Computed values

Compound & Symmetry & Theory & Bulk modulus [GPa] & measured \\
\hline
cubic Ag$_{3}$Rh & Pm$\bar{3}$m & DFT (PBEsol) & 150 & - \\
9R Li & R-3m & PET-OMAD-S (machine-learned potential) & 13 & Li (cubic, Im-3m): bulk modulus = 12.13 GPa (298 K) \\
Ta2IrCu & I4/mmm & DFT (PBEsol) & 245 & - \\
tetragonal GePbC$_{2}$ & P$\bar{4}$m2 & DFT-LDA & 152 & - \\
tetragonal Nb$_{2}$VCN$_{2}$ & I4mm & DFT (PBEsol) & 318 & - \\
cubic Li$_{3}$Sb (lithium antimonide) & Fm$\bar{3}$m & DFT (PBEsol) & 34 & - \\
trigonal HfNbCN & P3m1 & DFT (PBEsol) & 291 & - \\
trigonal TaNbGe & P3m1 & DFT (PBEsol) & 168 & - \\